First-principles data

compound & symmetry & theory & mean atomic volume [Å³ per atom] \\
\hline
NaCdBO3 & #15 & DFT (PBEsol) & 11.9 \\